- HfV₆Ga₆ (Immm), v_V× defect (site 1 of 2), relative to the pure elements, supercell of 26 atoms: HSE06 (remark: doubtful: it includes the strain energy of another functional's geometry) formation energy 2.45 eV
- delta-MoN (P63mc), Sc substituting for Mo (site 1 of 2), 1 in 16: LDA density of states within about 0.4 eV of the Fermi level 0.442 states/eV per atom
- MgLaAgSi2 (I-4m2), (100) surface, 4.2 Å film: HSE06 (remark: doubtful: it includes the strain energy of another functional's geometry) surface energy 1.14 J/m²
- RbCaCO₃F (P6̄m2), (112̄0) surface, 12.8-Å-thick slab: HSE12 calculated band gap 5.87 eV
- NbMo3 (Fm-3m), (110) surface, 11.2 Å film: HSE12s calculated band gap 0.00 eV
- CrIr₃ (Pm3̄m): PBEsol volume 13.5 Å³ per atom
- Ag3Cu, (110) film, about 8 Å thick ({100} on the underlying cubic axes), with Cd for the outermost Ag: PBEsol (remark: doubtful) work function 4.19 eV
- Nb₃Ni₅Sb₅ (P1), Mn_Nb defect (site 1 of 2), sublattice concentration 1/6: r²SCAN+rVV10 substitution energy 1.29 eV
- Cu₃VSe₂Te₂ (Cmm2): HSE06 calculated widest gap near the Fermi level 1.269 eV, calculated gap between filled and empty levels 1.269 eV
- LaRhSi (P2₁3), Ge_Si defect, sublattice concentration 1/8: HSEsol density of states within about 0.4 eV of the Fermi level 0.312 states/eV per atom
- InGa₂P₂Sb (Imm2), (010) surface, 8.2-Å-thick slab: HSE06 calculated smallest direct gap 0.975 eV
- Pt₈PdCu₂ (P1̄), Pd_Cu× defect, calculated in a cell of 33 atoms: r2SCAN density of states within about 0.4 eV of the Fermi level 1.149 states/eV per atom
- SmNi₂B₂C (I4/mmm), (100) surface, 7.2-Å-thick slab: HSE06 density of states within about 0.2 eV of the Fermi level 0.278 states/eV per atom, spin polarisation near the Fermi level 6.04 %, largest spin moment on one atom 5.687 μB
- Ca5Mg (P4/mmm), (110) surface, 8.4 Å film: r2SCAN mean distance to the nearest neighbour 3.602 Å, distance between the film's outermost nuclei 5.528 Å, shortest distance between two atoms 3.334 Å
- Zr2TiN2 (C2/m), neutral Zr vacancy (4-fold site), 30-atom cell, from the pure elements: HSE06 (remark: doubtful: it includes the strain energy of another functional's geometry) formation energy 4.13 eV
- Hf₂NbSe₂Te₄ (P3m1), V_Se× defect (site 1 of 2), relative to the pure elements, supercell of 36 atoms: r²SCAN+D3(BJ) formation energy 4.42 eV
- HfCrAl4 (Pmma), (001) surface, 13.1 Å film: HSE12 work function 4.18 eV
- Ba₂LaAg₆, (101̄0)-oriented film, ~7 Å thick ({11-20} of the parent hexagonal lattice), outermost Ag replaced by Au: PBEsol (remark: doubtful) density of states within about 0.2 eV of the Fermi level 0.680 states/eV per atom
- NaLaTiO4 (P4/nmm), (100) surface, 7.5 Å film: PBEsol surface energy 0.87 J/m²
- Cd₅Hg₂ZnS₈ (Cm), V_Cd× defect (site 3 of 5), calculated in a cell of 48 atoms: r2SCAN mean outward shift of the defect site's first shell of neighbours -0.166 Å, largest shift of a host atom 0.182 Å
- La₃PtSi₃ (P1̄), V_Si× defect (next to 2 Si), calculated in a cell of 28 atoms: HSE06 density of states within about 0.4 eV of the Fermi level 0.583 states/eV per atom
- Cs₃H₂F (Immm), (001) surface, 13.0-Å-thick slab: LDA electron affinity 1.02 eV
- CsRbLi2Cd2Te4 (C222): MS2 mean electron effective mass 0.20 electron masses
- Ti₆CN₂ (P4₂/mnm), (001) surface, 9.1-Å-thick slab: HSE06 (remark: doubtful: it includes the strain energy of another functional's geometry) surface energy 2.88 J/m²